DFT results

Q: What does DFT (r2SCAN) give for Ge on In's site in InAl7N8 (Cm) (an ordered alloy)?
A: The Bader charge of the Ge atom in charge state +1 is 2.05 e.